We ran GGA-PBEsol on PdNa2F3Cl (Amm2) and found that its volume is 15.5 Å³/atom.
When Au6Ag2GeSb (C2) is calculated with r²SCAN, the volume is 18.4 Å³/atom.
When Hg3S2Se (P-4m2) (ordered P-4m2 structure with 22% unlike-atom pairs) is calculated with SG4, the volume is 26.6 Å³/atom.
When TlNa2PS4 (I-42m) is calculated with GGA-PBEsol, the volume is 24.2 Å³/atom.